First-principles data

When CH₃C(CH)CH₃(a) → CH₃C(C)CH₃(a) + H(a) on the Ru(101̄5) facet is calculated with harmonic transition-state theory on r²SCAN+rVV10//rev-vdW-DF2 (remark: the same calculation in rev-vdW-DF2 missed its lab check on barriers), the log10 kf(200 °C) in s⁻¹ is 10.7, the log10 kf(300 °C) in s⁻¹ is 11.1, the log10 kf(400 °C) in s⁻¹ is 11.4 and the log10 of the reverse rate constant in s⁻¹ at 300 °C, per site at unit coverages is 4.1.

When the reaction Mo((CH3)3CN)2* + O* → Mo(CH3C(CH2)(CH3)N)((CH3)3CN)* + OH* on Mo(111) is calculated with harmonic transition-state theory on RPBE//rev-vdW-DF2, the 200 °C forward rate constant per site at unit coverages, log10(k/s⁻¹) is 4.2, the 300 °C forward rate constant per site at unit coverages, log10(k/s⁻¹) is 5.7, the 400 °C forward rate constant per site at unit coverages, log10(k/s⁻¹) is 6.7 and the log10 of the reverse rate constant in s⁻¹ at 300 °C, per site at unit coverages is 7.9.